Task: estimate the DFT-LDA result for In2 Pd4 Ti3(0001) surface (P$\bar{3}$m1) (d$_{slab}$ = 8.5 Å) (remark: doubtful).
Answer: net magnetic moment 0.00 μB/atom

Q: What does vdW-DF3-opt1 give for a neutral Si-on-Sn antisite (next to 1 Ge, 2 Si and 1 Sn) in Si4GeSn3 (Pmm2) (32-atom cell, from the pure elements) (remark: doubtful: it includes the strain energy of another functional's geometry)?
A: The formation energy is -0.11 eV.